YLa14Sr (P4/mmm) was studied in DFT (r2SCAN), where its elastic stiffness constant C11 equals 47.1 GPa, its elastic stiffness constant C12 equals 1.1 GPa, its elastic stiffness constant C13 equals 17.5 GPa, its elastic stiffness constant C33 equals 36.5 GPa, its elastic stiffness constant C44 equals 22.5 GPa and its elastic stiffness constant C66 equals 7.4 GPa. HgMgS2 (Cm) was studied in DFT (r2SCAN), where its elastic stiffness constant C44 equals 23.2 GPa, its elastic stiffness constant C55 equals 18.7 GPa, its elastic stiffness constant C66 equals 13.1 GPa, its elastic stiffness constant C15 equals 2.7 GPa, its elastic stiffness constant C25 equals 6.5 GPa and its elastic stiffness constant C35 equals -9.5 GPa. Within DFT (r2SCAN), La2Cu2Ga (Immm) is found to have an elastic stiffness constant C44 of 16.1 GPa, an elastic stiffness constant C55 of 20.4 GPa and an elastic stiffness constant C66 of 30.7 GPa. Within r2SCAN+rVV10, CdAg2GeTeSe3 (Cm) is found to have an elastic stiffness constant C46 of 0.2 GPa. Within DFT (r2SCAN), NiPrB4 (I4/mmm) is found to have an elastic stiffness constant C11 of 368 GPa, an elastic stiffness constant C12 of 108 GPa, an elastic stiffness constant C13 of 69.5 GPa, an elastic stiffness constant C33 of 462 GPa, an elastic stiffness constant C44 of 140 GPa and an elastic stiffness constant C66 of 163 GPa. Within DFT (r2SCAN), AgNiLa2 (P21/m) is found to have an elastic stiffness constant C46 of 4.5 GPa. Within DFT (r2SCAN), ZrTiSi2 (P21/m) is found to have an elastic stiffness constant C11 of 310 GPa, an elastic stiffness constant C12 of 77.9 GPa, an elastic stiffness constant C13 of 82.2 GPa, an elastic stiffness constant C22 of 265 GPa, an elastic stiffness constant C23 of 111 GPa and an elastic stiffness constant C33 of 233 GPa. Within r2SCAN+rVV10, C10H9CuN3O6PV (P-1) is found to have an elastic stiffness constant C45 of 2.7 GPa, an elastic stiffness constant C46 of 1.9 GPa and an elastic stiffness constant C56 of 1.0 GPa. Mg2Eu (P63/mmc) was studied in DFT (r2SCAN), where its elastic stiffness constant C11 equals 57.6 GPa, its elastic stiffness constant C12 equals 14.7 GPa, its elastic stiffness constant C13 equals 13.1 GPa, its elastic stiffness constant C33 equals 62.4 GPa and its elastic stiffness constant C44 equals 18.1 GPa. PdZr3 (Cmcm) was studied in DFT (r2SCAN), where its elastic stiffness constant C44 equals 31.7 GPa, its elastic stiffness constant C55 equals 44.7 GPa and its elastic stiffness constant C66 equals 26.0 GPa. Within DFT (r2SCAN), MgRhSn2 (Cmcm) is found to have an elastic stiffness constant C11 of 122 GPa, an elastic stiffness constant C12 of 72.6 GPa, an elastic stiffness constant C13 of 76.1 GPa, an elastic stiffness constant C22 of 160 GPa, an elastic stiffness constant C23 of 60.3 GPa and an elastic stiffness constant C33 of 151 GPa. C14H18Cu2N2O14 (P-1) was studied in r2SCAN+rVV10, where its elastic stiffness constant C45 equals 7.7 GPa, its elastic stiffness constant C46 equals 8.7 GPa and its elastic stiffness constant C56 equals 19.0 GPa. Within DFT (r2SCAN), CuY2Ge2O8 (Cm) is found to have an elastic stiffness constant C46 of -31.9 GPa. La2ZnSn (Fm-3m) was studied in DFT (r2SCAN), where its elastic stiffness constant C11 equals 70.5 GPa, its elastic stiffness constant C12 equals 45.8 GPa and its elastic stiffness constant C44 equals 34.5 GPa. Al8Cr3 (C2/m) was studied in DFT (r2SCAN), where its elastic stiffness constant C11 equals 231 GPa, its elastic stiffness constant C12 equals 43.7 GPa, its elastic stiffness constant C13 equals 34.5 GPa, its elastic stiffness constant C22 equals 173 GPa, its elastic stiffness constant C23 equals 69.4 GPa and its elastic stiffness constant C33 equals 181 GPa. Within r2SCAN+rVV10, MoW3Se2S6 (P-6m2) is found to have an elastic stiffness constant C11 of 238 GPa, an elastic stiffness constant C12 of 54.9 GPa, an elastic stiffness constant C13 of 10.4 GPa, an elastic stiffness constant C33 of 49.1 GPa and an elastic stiffness constant C44 of 15.8 GPa. Within r2SCAN+U, YCrW2O8 (P2/c) is found to have an elastic stiffness constant C46 of 19.2 GPa. HgMg3S4 (Pmn21) was studied in DFT (r2SCAN), where its elastic stiffness constant C11 equals 86.2 GPa, its elastic stiffness constant C12 equals 49.0 GPa, its elastic stiffness constant C13 equals 42.2 GPa, its elastic stiffness constant C22 equals 86.0 GPa, its elastic stiffness constant C23 equals 42.1 GPa and its elastic stiffness constant C33 equals 94.4 GPa. ThNi2P2 (Pnma) was studied in DFT (r2SCAN), where its elastic stiffness constant C44 equals 75.9 GPa, its elastic stiffness constant C55 equals 57.6 GPa and its elastic stiffness constant C66 equals 83.4 GPa. Within DFT (r2SCAN), Zn11MnZr (C2/m) is found to have an elastic stiffness constant C46 of -3.0 GPa. BaBi5 (Immm) was studied in r2SCAN+rVV10, where its elastic stiffness constant C11 equals 60.5 GPa, its elastic stiffness constant C12 equals 27.8 GPa, its elastic stiffness constant C13 equals 42.5 GPa, its elastic stiffness constant C22 equals 62.3 GPa, its elastic stiffness constant C23 equals 19.9 GPa and its elastic stiffness constant C33 equals 50.2 GPa. Within DFT (r2SCAN), Mn2AuN (P21/m) is found to have an elastic stiffness constant C11 of 196 GPa, an elastic stiffness constant C12 of 90.0 GPa, an elastic stiffness constant C13 of 80.2 GPa, an elastic stiffness constant C22 of 219 GPa, an elastic stiffness constant C23 of 93.2 GPa and an elastic stiffness constant C33 of 213 GPa. Within DFT (r2SCAN), InPt4La (F-43m) is found to have an elastic stiffness constant C11 of 216 GPa, an elastic stiffness constant C12 of 136 GPa and an elastic stiffness constant C44 of 57.5 GPa. Ca2AgSi3 (Fddd) was studied in DFT (r2SCAN), where its elastic stiffness constant C44 equals 33.1 GPa, its elastic stiffness constant C55 equals 33.9 GPa and its elastic stiffness constant C66 equals 69.1 GPa. La2Rh3PdP4 (P-4m2) was studied in DFT (r2SCAN), where its elastic stiffness constant C11 equals 242 GPa, its elastic stiffness constant C12 equals 95.8 GPa, its elastic stiffness constant C13 equals 115 GPa, its elastic stiffness constant C33 equals 247 GPa, its elastic stiffness constant C44 equals 79.4 GPa and its elastic stiffness constant C66 equals 33.6 GPa. Within DFT (r2SCAN), Bi3AgS5 (C2/m) is found to have an elastic stiffness constant C46 of 0.4 GPa. Within DFT (r2SCAN), Y3Pd2Ga4 (C2/m) is found to have an elastic stiffness constant C11 of 154 GPa, an elastic stiffness constant C12 of 77.1 GPa, an elastic stiffness constant C13 of 48.4 GPa, an elastic stiffness constant C22 of 168 GPa, an elastic stiffness constant C23 of 63.9 GPa and an elastic stiffness constant C33 of 145 GPa. Within DFT (r2SCAN), Mo8VTa3 (Immm) is found to have an elastic stiffness constant C44 of 98.6 GPa, an elastic stiffness constant C55 of 96.5 GPa and an elastic stiffness constant C66 of 150 GPa. Cu2Co3O8 (P-1) was studied in r2SCAN+U, where its elastic stiffness constant C45 equals -3.3 GPa, its elastic stiffness constant C46 equals 4.0 GPa and its elastic stiffness constant C56 equals -1.6 GPa. Ca3TeO4Br2 (Amm2) was studied in DFT (r2SCAN), where its elastic stiffness constant C44 equals 2.6 GPa, its elastic stiffness constant C55 equals 1.9 GPa and its elastic stiffness constant C66 equals 36.9 GPa. Within DFT (r2SCAN), Sc8CTe4S3 (R-3m) is found to have an elastic stiffness constant C11 of 163 GPa, an elastic stiffness constant C12 of 38.6 GPa, an elastic stiffness constant C13 of 53.5 GPa, an elastic stiffness constant C33 of 165 GPa, an elastic stiffness constant C44 of 61.9 GPa and an elastic stiffness constant C14 of -12.8 GPa. Ba2(ClO2)4·7H2O (C2/c) was studied in r2SCAN+rVV10, where its elastic stiffness constant C44 equals 15.5 GPa, its elastic stiffness constant C55 equals 17.3 GPa, its elastic stiffness constant C66 equals 16.5 GPa, its elastic stiffness constant C15 equals -2.0 GPa, its elastic stiffness constant C25 equals -2.0 GPa and its elastic stiffness constant C35 equals -0.6 GPa.